Calculated properties

HfGe3O8 in C2/m, No. 12 was studied in DFT (LDA), where its average distance from Ge to its 6 nearest neighbors equals 1.899 Å.
a HfZrO4(100) slab in Pmmn, No. 59 (3.6 Å film) was studied in DFT-PBE, where its ionization potential (IP) equals 6.31 eV.